Calculated properties

[r2SCAN] low-density amorphous structure of InGaZnO4 at 5.53 grams per cubic centimetre, Ga atom (neighbours O at 1.85, 1.89, 1.92 and 2.04 Å; H at 1.68 Å; nearest metal In at 2.98 Å; 1.68 Å from the defect) at an O vacancy holding one H (charge +1; as H on metal; the missing O was bonded to 3 In and 1 Ga; nearest metals Ga at 1.9 Å, In at 2.3 Å, In at 2.4 Å, In at 2.5 Å and In at 3.0 Å) (remark: not checked against measurements; a learned potential made the glass; without the cell's charged background, about 0.2 eV higher per unit of positive charge; with the core hole its sign may differ): Ga 1s binding energy shift without final-state effects, relative to the Ga average in the defect-free film = 0.01 eV, initial-state contribution to the Ga 1s binding energy shift, referenced to the same atom with no defect present = 0.37 eV